Calculated properties

## tetragonal ZrO$_2$ in P42/nmc with Ge at 3.12% of the cation sites and uncompensated O vacancies at 1.56% of the O sites, zero stress, one Zr$_{31}$GeO$_{63}$ special quasirandom structure (SQS)
r2SCAN+rVV10 results
average Bader charge of Ge: 1.34 e
average Bader charge of Zr: 2.69 e
average Bader charge of O: -1.35 e

## ZrO$_2$, tetragonal, S.G. P42/nmc, 6.25% of cation sites occupied by Ge, film constrained in plane to the (111) net of the polar phase, biaxially strained by -3%, own lowest-energy orientation, alloy modeled by one Zr$_{30}$Ge$_2$O$_{64}$ SQS
r2SCAN+rVV10 results
remark: the tetragonal cell is distorted, and is tetragonal only on average
average Bader charge of Ge: 2.51 e
average Bader charge of Zr: 2.69 e
average Bader charge of O: -1.34 e

## tetragonal polymorph of ZrO$_2$ (P42/nmc) with 3.12% of its cation sites taken by Ge and 3.12% by Ti, zero stress, one Zr$_{30}$GeTiO$_{64}$ special quasirandom structure (SQS)
r2SCAN+rVV10 results
average Bader charge of Ge: 2.49 e
average Bader charge of Zr: 2.70 e
average Bader charge of Ti: 2.34 e
average Bader charge of O: -1.34 e

## polar o-Hf$_{0.5}$Zr$_{0.5}$O$_2$ with 6.25% of the cations replaced by Ge, film constrained in plane to the (001) net of the polar phase, biaxially strained by +1%, own lowest-energy orientation, alloy modeled by one Hf$_{15}$Zr$_{15}$Ge$_2$O$_{64}$ SQS
r2SCAN+rVV10 results
average Bader charge of Ge: 2.52 e
average Bader charge of Hf: 2.73 e
average Bader charge of Zr: 2.69 e
average Bader charge of O: -1.35 e